r2SCAN predicts that the (100) surface of A15 Ta$_{3}$Sn has a work function φ of 4.03 eV.
r2SCAN gives the (100) surface of BaPtSn$_{3}$ [I4mm] a work function φ of 3.73 eV.
r2SCAN predicts that the (0001) surface of LiNb$_{2}$Se$_{4}$ [P-3m1] has a work function φ of 5.57 eV.
r2SCAN gives the (011) surface of TiAsTe [Immm] a work function φ of 4.98 eV.